Calculations on an O atom (bonded to 1 Ga and 2 Zn; 3.22 Å from the defect) at an O vacancy (charge +2; the missing O was bonded to 1 In and 2 Ga; nearest metals Ga at 2.2 Å, In at 2.5 Å, Ga at 2.7 Å, Ga at 3.2 Å and In at 3.7 Å) in InGaZnO4 (amorphous, quench rate = 3 K/ps) with LAK on r2SCAN geometries (remark: such values missed their lab check; a learned potential made the glass; includes a lasting rearrangement of the glass) yield a nuclear quadrupole coupling constant C_Q of ¹⁷O of 3.18 MHz.